La2 O5 Pd2 [P42/m, #84], applied [001]–[110] shear of +3% by CHGNet 0.3.0 (machine-learned potential) -> ΔE vs. the undeformed cell 0.505 meV per atom, shear stress τ 0.417 GPa
Al1 C2 Ru1 Ti4 [P-6m2, #187] by HSE06 -> theoretical band gap Eg 0.0 eV
Ag1 Al1 Ge1 [F-43m, #216] by LDA -> formation enthalpy 0.1 eV/atom
Al3 Co1 Ni1 Ru1 [P4mm, #99], +1% equibiaxial strain in (110) by r2SCAN -> strain along the (110) plane normal -0.556 %